Calculated properties

Calculations on the reaction O-H* + NbCl5 → O-NbCl4* + HCl (first ligand exchange) on α-cristobalite SiO2(101) with 4.9 single silanols per nm² (1.63 nm² cell) with HSE06-D3(BJ)//r²SCAN+rVV10 with a CCSD(T) cluster correction (remark: not checked against measurements) yield an adsorption energy E_ads of the reactant (negative = exothermic) of -1.16 eV, an energy of the separated products relative to the separated reactants of -0.78 eV, an energy of reaction with all products still adsorbed, relative to the isolated reactants of -1.09 eV and a ΔE for desorption of the volatile product of 0.31 eV. With rev-vdW-DF2//r²SCAN+rVV10, we obtain for the reaction GeH2(g) + H* → GeH3* (insertion in a surface bond) at a surface Si atom on H-covered Si(001)-2×1 (2.36 nm² cell) (remark: not checked against measurements) an E_ads before reaction (negative = bound) of -0.95 eV and a product energy referenced to the separated reactants of -2.00 eV. Calculations on the reaction O-SiMe3* + AlMe3 → O-AlMe2* + SiMe4 (inhibitor's displacement; following O-H* + SiMe3(NMe2) → O-SiMe3* + HNMe2; the grafted Si is bonded to one O of the surface) on OH-terminated α-Al₂O₃(0001) with a bridging-OH coverage of 15.3 per nm² (1.37 nm² cell) with ωB97M-V//r²SCAN+rVV10 (remark: not checked against measurements) yield an E_ads before reaction (negative = bound) of -0.67 eV and a reaction energy from separated reactants to separated products, best site found of -1.30 eV. With ωB97M-V//r²SCAN+rVV10, we obtain for the etch step (*Ge)3GeCl + HCl(g) → (*Ge)2GeCl2 + *GeH (HCl breaking the Ge-Ge back bond) on Ge(111), with one Cl on each top Ge atom (1.25 nm² cell) (remark: not checked against measurements) an E_ads before reaction (negative = bound) of -0.15 eV and an energy of reaction, separated reactants to product of 1.09 eV. Calculations on the etch step Br2(g) → Br (on 1 Ga) + Br (on 1 N) (Br2 breaking its Br-Br bond) on bare GaN(10-10) (0.99 nm² cell) with r²SCAN+rVV10 (remark: not checked against measurements) yield an adsorption energy E_ads before reaction (negative = exothermic) of -1.35 eV and a relative energy of the product (separated reactants = 0) of -2.14 eV. With RPBE//r²SCAN+rVV10, we obtain for the reaction N-AlMe2* + H → N-AlMe(CH2)* + H2 (hydrogen abstraction by a radical; following N-H* + AlMe3 → N-AlMe2* + CH4; the grafted Al is bonded to one N and one NH2 of the surface) on (101̄0) face of AlN with all outermost Al singly NH₂-terminated and all outermost N singly H-terminated (0.93 nm² cell) (remark: not checked against measurements; no other adsorption site was searched) an adsorption energy E_ads of the reactant (negative = exothermic) of 0.08 eV. With HSE06-D3(BJ)//r²SCAN+rVV10, we obtain for the ligand transfer F* + SiHCl(CH3)2 → Cl* + SiHF(CH3)2, which hands Cl to a top La atom (originally bonded to 9 F) on LaF₃(0001) slab (1.33 nm² cell) (remark: not checked against measurements) an E_ads before reaction (negative = bound) of -0.67 eV, a net reaction energy including product desorption, relative to the separated reactants of -0.52 eV and an energy of the adsorbed products relative to the separated reactants, before desorption of -0.36 eV. Calculations on the reaction SiHCl(g) → SiHCl* (addition to dangling bonds; the Si atom bridges the two sites) at the two atoms of one dimer (bare Ge and bare Ge) on Si(001)-(2×1):H surface, apart from the reacting sites (2.36 nm² cell) with rev-vdW-DF2//r²SCAN+rVV10 (remark: not checked against measurements; one of the step's bonds has already formed) yield an E_ads before reaction (negative = bound) of -1.69 eV. Calculations on the etch step (*N)2(*NH)SiF + CHF3(g) → (*N)2SiF2···*NH(CHF2) (CHF3 adding across the Si-N back bond (to *NH)) on β-Si3N4(0001) with 6.0 F and 6.0 NH per nm² (1.50 nm² cell) with HSE06-D3(BJ)//r²SCAN+rVV10 with a ωB97M-V cluster correction (remark: not checked against measurements) yield an adsorption energy E_ads before reaction (negative = exothermic) of -0.24 eV and a relative energy of the product (separated reactants = 0) of 2.96 eV. With r²SCAN+rVV10, we obtain for the ligand transfer F* + SiCl3(CH3) → Cl* + SiFCl2(CH3), which hands Cl to a top Al atom (originally bonded to 6 F) on sixfold-coordinated site on the α-AlF₃ (011̄2) surface (1.92 nm² cell) (remark: not checked against measurements) an E_ads before reaction (negative = bound) of -0.86 eV, a net reaction energy including product desorption, relative to the separated reactants of -0.17 eV, an energy of the adsorbed products relative to the separated reactants, before desorption of -1.46 eV and a desorption energy of the gaseous reaction product of 1.29 eV. Calculations on the ligand transfer F* + SiCl2(CH3)2 → Cl* + SiFCl(CH3)2, which hands Cl to a top Hf atom (originally bonded to 6 F) on amorphous HfF₄ (a-HfF₄) (1.39 nm² cell) with rev-vdW-DF2//r²SCAN+rVV10 (remark: not checked against measurements; one site of one small amorphous model) yield an E_ads before reaction (negative = bound) of -0.65 eV, a net reaction energy including product desorption, relative to the separated reactants of -0.21 eV, an energy of the adsorbed products relative to the separated reactants, before desorption of -0.74 eV and a desorption energy of the gaseous reaction product of 0.53 eV. Calculations on the reaction CH3(g) + H* → CH4(g) (abstraction by a radical) at a surface P atom on H-capped GaP(001)-2×2 (one H on each dimer, 1.18 nm² cell) with r²SCAN+rVV10 (remark: not checked against measurements) yield an E_ads before reaction (negative = bound) of -0.12 eV, an overall reaction energy, from separated reactants to separated products of -1.27 eV, an E(adsorbed products) − E(separated reactants), before desorption of -1.43 eV and an energy cost of desorbing the gaseous product from the surface of 0.16 eV. With ωB97M-V//r²SCAN+rVV10, we obtain for the reaction O-H* + SiMe3(NMe2) → O-SiMe3* + HNMe2 (first ligand exchange) on hydroxylated hexagonal La₂O₃(0001) at a coverage of 10.0 OH per nm² (1.20 nm² cell) (remark: not checked against measurements) an E_ads before reaction (negative = bound) of -0.79 eV, an overall reaction energy, from separated reactants to separated products of -1.13 eV, an E(adsorbed products) − E(separated reactants), before desorption of -1.78 eV and an energy cost of desorbing the gaseous product from the surface of 0.65 eV.